Simulation summary

* LiZrCu4 in F-43m: DFT-r2SCAN net magnetization 0.0 μB/atom
* tetragonal TaMg$_7$O$_5$N$_3$ in #99: r2SCAN+rVV10 net magnetization 0.0 μB/atom
* tetragonal AuNa$_2$ in #139: r2SCAN+rVV10 net magnetization 0.0 μB/atom
* rhombohedral Sc$_2$O$_3$ in #167: DFT-r2SCAN net magnetization 0.0 μB/atom
* orthorhombic LiBO$_2$ in #36: DFT-r2SCAN net magnetization 0.0 μB/atom
* tetragonal EuLi$_2$GeS$_4$ in #121: DFT-r2SCAN (remark: the magnetic order is undecided) net magnetization 0.0 μB/atom
* orthorhombic NbSr$_2$O$_3$N in #36: DFT-r2SCAN net magnetization 0.0 μB/atom
* cubic Zn$_2$Nb in #227: DFT-r2SCAN net magnetization 0.0 μB/atom
* BaPb2Bi2Sb2 in R-3m: r2SCAN+rVV10 net magnetization 0.0 μB/atom
* tetragonal BiZnNa in #129: r2SCAN+rVV10 net magnetization 0.0 μB/atom
* tetragonal SnHfN$_2$ in #129: DFT-HSE06 net magnetization 0.0 μB/atom
* cubic GaAuLi$_2$ in #216: DFT-r2SCAN net magnetization 0.0 μB/atom
* tetragonal GaF in #129: DFT-r2SCAN net magnetization 0.0 μB/atom
* BaMg2F6 in Fm-3m: DFT-HSE06 net magnetization 0.0 μB/atom
* hexagonal LaB$_3$N$_4$ in #187: DFT-r2SCAN net magnetization 0.0 μB/atom
* orthorhombic PbCa$_3$S$_4$ in #65: DFT-HSE06 net magnetization 0.0 μB/atom
* rhombohedral GaAuS$_2$ in #166: r2SCAN+rVV10 net magnetization 0.0 μB/atom
* tetragonal ordered In$_{0.5}$Al$_{0.5}$Te in #140: HSE06+D3 net magnetization 0.0 μB/atom
* Cs4PtAu3 in P2/m: r2SCAN+rVV10 net magnetization 0.0 μB/atom
* orthorhombic NbO$_4$Cl in #46: r2SCAN+rVV10 net magnetization 0.0 μB/atom
* trigonal Pb$_2$Li$_2$Te$_3$ in #164: DFT-r2SCAN net magnetization 0.0 μB/atom
* Ba6In4Pb in P4/mmm: DFT-r2SCAN net magnetization 0.0 μB/atom
* hexagonal Ru$_3$YB$_2$ in #191: DFT-r2SCAN net magnetization 0.0 μB/atom
* hexagonal SnNi$_2$As in #187: DFT-r2SCAN net magnetization 0.0 μB/atom